Simulation summary

CrInLa2O6 (#14); PBE; magnetic moment 0.30 μB/atom